At the r2SCAN+D3(BJ)-ATM level, trigonal Ti12Al4C7P [P-3m1] (middle pair) (remark: doubtful) shows an energy of the pair relative to the two isolated defects of 0.315 eV.

At the DFT (PBEsol) level, a neutral chromium vacancy (6-fold site) in tetragonal CuCr5Se8 [I-4m2] (28-atom cell, from the pure elements) shows a formation energy E_f of 2.0 eV.

At the hybrid DFT (HSE06) level, orthorhombic In2Bi2S2SeTe3 [Imm2] (remark: doubtful: it includes the strain energy of another functional's geometry) shows a heat of formation of -0.1 eV per atom.

According to hybrid DFT (HSE06), a monoclinic Zr3Zn4In2(010) slab [C2/m] (6.6 Å film) has an electronic DOS in a window of about ±0.2 eV centered on the Fermi energy of 0.668 states/eV per atom.

According to DFT (r2SCAN), Fe substituting for Cu in chalcopyrite CuAlSe2 [I-42d] (1 in 8) has a lattice parameter a of 5.603 Å, a lattice parameter c of 11.05 Å, an average distance from the dopant site to its 4 nearest neighbors of 2.443 Å and a per-atom volume change ΔV/V0 of 0.435 %.

According to PBEsol+D3(BJ), a neutral phosphorus vacancy (site 3 of 3) in orthorhombic In7NP6 [Imm2] (28-atom cell) has a calculated E_gap (HOMO-LUMO) of 0.000 eV.

At the hybrid DFT (HSE06) level, monoclinic ordered Cs0.2Rb0.8F [C2/m] shows a min. internuclear distance of 2.801 Å.

According to DFT (r2SCAN), the (110) surface of BaYIn2 [P4/mmm] (13.8 Å film) has an average nearest-neighbor distance of 3.294 Å, a film thickness measured between the outermost atomic centers of 12.08 Å and a min. internuclear distance of 3.077 Å.

At the DFT (PBEsol) level, a monoclinic TiTa2W2Mo4(100) slab [C2/m] (12.8 Å film) shows an electronic DOS in a window of about ±0.2 eV centered on the Fermi energy of 0.767 states/eV per atom.

At the HISS+SOC level, a monoclinic La3Al4Ge2(010) slab [C2/m] (6.5 Å film) (remark: doubtful: it includes the strain energy of another functional's geometry) shows a specific surface energy of 1.2 J m-2.

At the r2SCAN-L level, substitutional germanium on the silicon site (next to 8 Mo and 2 Si) in T1-Mo5Si3 (1 in 18) (remark: doubtful: it includes the strain energy of another functional's geometry) shows a substitution energy E_sub of 0.9 eV.

According to r2SCAN+D3(BJ), monoclinic La2H4BrCl [P2/m] (remark: doubtful: two programs disagree under rev-vdW-DF2) has a me* of 2.34 m₀.